hexagonal Ni$_{2}$Ge (space group P6$_{3}$/mmc) by SevenNet-0 (machine-learned potential) -> volume per atom 11.9 Å^3/atom
MnFe2Ni9 (space group Cmmm) by PBE -> volume per atom 11.2 Å^3/atom
trigonal GaAlAs$_{2}$ (space group P3m1), P3m1 order with 17% unlike pairs by PBEsol -> volume per atom 23.0 Å^3/atom
orthorhombic Cu$_{2}$TaNbS$_{6}$ (space group Pmc2$_{1}$) by PBE -> volume per atom 20.3 Å^3/atom